AlB₂PAs₂ [Imm2, No. 44], uniaxially strained by +2.4% along [010] | r2SCAN (remark: without LO-TO splitting) | highest optical phonon frequency at Γ: 669 cm⁻¹
Ge₂PtS₆ [C2/m, No. 12] | r²SCAN+rVV10 | G_VRH: 29.01 GPa | Young's modulus (Voigt–Reuss–Hill average): 71.13 GPa | Poisson's ratio νH in the Hill approximation: 0.226
GaSb₃Se₃Te₃ [Pm, No. 6] | LDA | volume per atom: 27.1 Å^3/atom
Pd₂Cd₅Au [Cmmm, No. 65] | PET-MAD-S 1.6 (machine-learned potential) | Debye temperature from elastic constants: 180.7 K
W2Si [P-3m1] | BEEF-vdW | DOS within ~0.2 eV of EF: 0.694 states/eV per atom | average Fermi velocity: 6.066 10⁵ m/s | direction-averaged Drude plasma frequency: 7.305 eV | unscreened plasma energy in the basal plane: 6.899 eV | Drude ħω_p (c-axis component): 8.056 eV | (ρλ)_avg over directions: 6.408 10⁻¹⁶ Ω m²
MgCu₂SnSe₃Te [Cm, No. 8] | sX-LDA | volume per atom: 24.8 Å^3/atom
Mg₂CdTeO₆ [R3, No. 146] | SevenNet-l3i5+D3(BJ) (machine-learned potential) | ΔEf: -1.86 eV/atom
HfTa₂C₃ [Immm, No. 71] | r2SCAN | lattice parameter a: 3.191 Å | cell parameter along the b axis: 4.518 Å | lattice constant c: 9.571 Å | density: 13.87 g/cc | mean nearest-neighbour (NN) spacing: 2.245 Å
InBiTa₂O₈ [P1̄, No. 2] | HSE06 | volume per atom: 12.7 Å^3/atom
BeZn₂SeTe₂ [P6₃mc, No. 186] | r2SCAN (remark: without LO-TO splitting) | highest optical phonon frequency at Γ: 515 cm⁻¹
BaPdSi₃ [I4mm, No. 107] | PBEsol | ΔEf: -0.59 eV/atom
LaPt4Al3 [R-3m] | r2SCAN | volume per atom: 17.7 Å^3/atom